Calculated properties

Q: What does r2SCAN with half a core hole give for an O atom (of a hydroxyl; neighbours Ga at 1.98 Å (which has 5 O), Zn at 2.04 Å (5 O), Ga at 2.26 Å (5 O); H at 0.967 Å; 0.97 Å from the defect) at interstitial H (charge +1; as a hydroxyl; nearest metals Zn at 2.4 Å, Ga at 2.6 Å, Ga at 2.6 Å, In at 3.1 Å and Zn at 3.2 Å) in low-density amorphous structure of InGaZnO4 at 5.53 grams per cubic centimetre (remark: such values missed their lab check; a learned potential made the glass)?
A: The O K-edge absorption onset shift relative to the same atom without the defect is 1.77 eV and the O K-edge absorption centroid shift relative to the same atom without the defect is 1.10 eV.